PBEsol on rescaled r2SCAN geometries run on IrO2 (iridium dioxide) (P42/mnm, No. 136), V_O–Cl complex, Cl adjacent to 3 Ir and 5 O (remark: not checked against measurements) finished: binding energy of interstitial Cl to the vacancy (positive if they attract, without zero-point energy) = 6.41 eV, binding energy of interstitial Cl to the vacancy (positive if they attract, with zero-point energy from r2SCAN) = 6.41 eV